Simulation summary

| Compound | Symmetry | Functional | Vibrational free energy at 50 K [meV per atom] | Vibrational free energy at 100 K [meV per atom] | Vibrational free energy at 200 K [meV per atom] | Vibrational free energy at 298 K [meV per atom] | Vibrational free energy at 600 K [meV per atom] | Vibrational free energy at 1000 K [meV per atom] |
|---|---|---|---|---|---|---|---|---|
| Mn2CrVSe6 | R3 | DFT (r2SCAN) | 29 | 25 | 5 | -26 | -164 | -406 |
| BaCa2SbP | P4mm | r2SCAN+rVV10 | 26 | 20 | -5 | -41 | -194 | -457 |
| AlGeTe3 | P-31m | r2SCAN+rVV10 | 25 | 20 | -5 | -40 | -193 | -454 |
| CuMg2Co3O8 | R3m | r2SCAN+U | 79 | 78 | 73 | 62 | -6 | -150 |
| CaAu2O4 | I41/a | DFT (r2SCAN) | 62 | 61 | 50 | 32 | -61 | -240 |
| AgInSnS4 | Imma | DFT (r2SCAN) | 34 | 30 | 11 | -18 | -150 | -384 |
| Ba3Pt2ZrO9 | P63/mmc | DFT (r2SCAN) | 57 | 54 | 41 | 20 | -83 | -275 |
| ZrP2S6 | P42/m | DFT (r2SCAN) | 50 | 47 | 33 | 10 | -99 | -302 |
| SrBe2N2 | I4/mcm | DFT (r2SCAN) | 95 | 93 | 87 | 74 | 6 | -136 |
| SrMn(SO4)2 | R-3 | r2SCAN+U | 88 | 86 | 76 | 59 | -24 | -186 |
| MnV4O12 | C2 | r2SCAN+U | 77 | 75 | 66 | 50 | -34 | -199 |
| strontium metavanadate | Pnma | DFT (r2SCAN) | 73 | 71 | 62 | 46 | -39 | -205 |
| K2Sn(NH2)6 | R-3 | DFT (r2SCAN) | 200 | 198 | 190 | 177 | 112 | -16 |
| Ca3LaP3 | P213 | DFT (r2SCAN) | 33 | 30 | 13 | -15 | -142 | -371 |
| K3Ta3O6(BO3)2 | P-62m | DFT (r2SCAN) | 76 | 74 | 63 | 45 | -46 | -219 |
| Pd(SO4)2 | C2/m | r2SCAN+rVV10 | 95 | 94 | 85 | 71 | -3 | -151 |